crystal  space group  system  functional  remark  result
Hf1 S5 Se1 Sn2  P3m1  neutral Hf self-interstitial, cell size N_atoms = 36  vdW-DF-cx  doubtful  total magnetic moment per cell 0.337 Bohr magnetons; highest spin magnetic moment among all atomic sites 0.051 Bohr magnetons
hafnium nitride bromide  Pmmn  neutral missing Br atom, cell size N_atoms = 24  optB88-vdW  -  total magnetic moment per cell 1 Bohr magnetons; highest spin magnetic moment among all atomic sites 0.339 Bohr magnetons
zinc-blende mercuric telluride  -  Bi substituting for Te, x_Bi = 25%  WC  doubtful  total magnetic moment per cell 0.197 Bohr magnetons; highest spin magnetic moment among all atomic sites 0.028 Bohr magnetons
Ag1 Li1 O6 Ta2  R3  Mo substituting for Ta (site 1 of 2), site fraction 1/8  DFT-PBEsol  doubtful  total magnetic moment per cell 0.333 Bohr magnetons; highest spin magnetic moment among all atomic sites 0.225 Bohr magnetons
Cd1 Mg2 O4 Zn1  P4/mmm  P substituting for O (next to 2 Cd and 4 Mg), site fraction 1/16  PBE+D3(BJ)  doubtful  total magnetic moment per cell 0.259 Bohr magnetons; highest spin magnetic moment among all atomic sites 0.071 Bohr magnetons
Li2SiO3  Cmc21  neutral Li-on-Si antisite, 36-atom cell  DFT (LDA)  -  total magnetic moment per cell 3 Bohr magnetons; highest spin magnetic moment among all atomic sites 0.859 Bohr magnetons
ordered Si0.75Ge0.25O2  C2  Al substituting for Si (site 1 of 2), site fraction 1/12  PW91  -  total magnetic moment per cell 1 Bohr magnetons; highest spin magnetic moment among all atomic sites 0.165 Bohr magnetons
ordered Ga0.25Al0.75As  Pm  neutral missing Al atom (site 3 of 6), cell size N_atoms = 32  DFT (r2SCAN)  doubtful: the moment doesn't fit the electron count, so bands are partly filled on this k-mesh  total magnetic moment per cell 1.111 Bohr magnetons; highest spin magnetic moment among all atomic sites 0.219 Bohr magnetons
Al1 N6 Sc2 Y3  P2/m  neutral missing Y atom (site 1 of 2), cell size N_atoms = 24  DFT (LDA)  doubtful  total magnetic moment per cell 0.057 Bohr magnetons; highest spin magnetic moment among all atomic sites 0.026 Bohr magnetons
In1 O3 Sc1  R32  neutral missing In atom, cell size N_atoms = 40  DFT (LDA)  -  total magnetic moment per cell 3 Bohr magnetons; highest spin magnetic moment among all atomic sites 0.504 Bohr magnetons
zinc metastannate  R3c  Bi substituting for Sn, site fraction 1/8  DFT-PBE  doubtful  total magnetic moment per cell 0.925 Bohr magnetons
ordered In0.5Al1.5O3  R3  Pb substituting for In, site fraction 1/4  DFT (LDA)  -  total magnetic moment per cell 0.926 Bohr magnetons; highest spin magnetic moment among all atomic sites 0.139 Bohr magnetons
Al1 B1 N2  P-4m2  C substituting for N, site fraction 1/16  vdW-DF-cx  -  total magnetic moment per cell 0.999 Bohr magnetons; highest spin magnetic moment among all atomic sites 0.327 Bohr magnetons
lithium hexafluoroniobate  R-3  neutral interstitial Cu, -2% equibiaxial strain in (0001) ∥ cubic {111}, supercell size: 32 atoms  DFT-PBEsol  -  total magnetic moment per cell 1 Bohr magnetons; highest spin magnetic moment among all atomic sites 0.214 Bohr magnetons
SiO2  Fddd  Sb substituting for Si, 1 in 12  DFT (LDA)  -  total magnetic moment per cell 1 Bohr magnetons; highest spin magnetic moment among all atomic sites 0.210 Bohr magnetons
ordered KCl0.6Br0.4  R-3m  Sr substituting for K (site 3 of 3), x_Sr = 6.67%  DFT-PBEsol  doubtful: the moment doesn't fit the electron count, so bands are partly filled on this k-mesh  total magnetic moment per cell 0.555 Bohr magnetons; highest spin magnetic moment among all atomic sites 0.009 Bohr magnetons
Lu1 O7 Sc1 Ti2  C2  vanadium substituting for Ti, x_V = 25%  PBE+U  -  total magnetic moment per cell 1 Bohr magnetons; highest spin magnetic moment among all atomic sites 0.909 Bohr magnetons
Al5 Ga1 Sb6  Cm  neutral missing Sb atom (site 2 of 6), cell size N_atoms = 36  DFT-PBEsol  doubtful  total magnetic moment per cell 0.245 Bohr magnetons; highest spin magnetic moment among all atomic sites 0.020 Bohr magnetons
Al1 Ga2 In2 N6 Sc1  Cm  C substituting for N (next to 3 In and 1 Sc), site fraction 1/18  r²SCAN+D3(BJ)  -  total magnetic moment per cell 1 Bohr magnetons; highest spin magnetic moment among all atomic sites 0.363 Bohr magnetons
O3-type sodium cobalt oxide  -  neutral missing Co atom, cell size N_atoms = 28  LDA+U  -  total magnetic moment per cell 3 Bohr magnetons; highest spin magnetic moment among all atomic sites 0.347 Bohr magnetons
antifluorite dipotassium oxide  Fm-3m  F substituting for O, site fraction 1/8  DFT-PBEsol  doubtful  total magnetic moment per cell 0.107 Bohr magnetons; highest spin magnetic moment among all atomic sites 0.002 Bohr magnetons
half-Heusler TiPtGe  -  neutral Ge-on-Pt antisite defect, cell size N_atoms = 24  DFT-PBE  doubtful  total magnetic moment per cell 3.992 Bohr magnetons; highest spin magnetic moment among all atomic sites 0.538 Bohr magnetons
ilmenite-type manganese metagermanate  R-3  Au substituting for Mn, site fraction 1/8  vdW-DF-C09  -  total magnetic moment per cell 4.055 Bohr magnetons; highest spin magnetic moment among all atomic sites 4.476 Bohr magnetons
S6 Sn2 Ti1  -  Sb substituting for Sn in a sheet, site fraction 1/6  SCAN  doubtful  total magnetic moment per cell 0.500 Bohr magnetons; highest spin magnetic moment among all atomic sites 0.069 Bohr magnetons
Ga2 In1 N3  I-4m2  neutral missing In atom, cell size N_atoms = 30  PW91  -  total magnetic moment per cell 3 Bohr magnetons; highest spin magnetic moment among all atomic sites 0.221 Bohr magnetons
Br2 Cl1 Tl3  P-6m2  Pb substituting for Tl (next to 6 Br), -2.4% biaxial strain in the (0001) plane (indexed on the ordered cell), 1 in 12  AM05  doubtful  total magnetic moment per cell 0.332 Bohr magnetons; highest spin magnetic moment among all atomic sites 0.135 Bohr magnetons
lithium manganese(III) oxide  P2/c  Co substituting for Mn, site fraction 1/8  DFT-PBEsol  -  total magnetic moment per cell 2.001 Bohr magnetons; highest spin magnetic moment among all atomic sites 3.362 Bohr magnetons
Al2 Nb1 O12 Pb4 Ta1  I4/mmm  neutral missing O atom (next to 1 Al and 1 Nb), cell size N_atoms = 40  DFT (r2SCAN)  doubtful  total magnetic moment per cell 0.222 Bohr magnetons; highest spin magnetic moment among all atomic sites 0.007 Bohr magnetons
molybdenite (molybdenum disulphide)  P6_3/mmc  As substituting for S, doped with 25% arsenic and biaxially strained by +2% in the (0001) plane  PBE0  doubtful  total magnetic moment per cell 0.120 Bohr magnetons; highest spin magnetic moment among all atomic sites 0.077 Bohr magnetons
Li2 Nb1 O6 Ta1  R3  Hg substituting for Li (site 2 of 2), site fraction 1/8  DFT (r2SCAN)  -  total magnetic moment per cell 0.955 Bohr magnetons; highest spin magnetic moment among all atomic sites 0.097 Bohr magnetons
ordered Zr0.25Hf0.75O2  P2/m  Cl substituting for O (site 3 of 4), site fraction 1/16  r²SCAN+rVV10  doubtful  total magnetic moment per cell 0.500 Bohr magnetons; highest spin magnetic moment among all atomic sites 0.088 Bohr magnetons
Al1 Ga1 La2 O6  R-3  Ba substituting for La, site fraction 1/6  DFT-PBE  doubtful  total magnetic moment per cell 0.997 Bohr magnetons; highest spin magnetic moment among all atomic sites 0.138 Bohr magnetons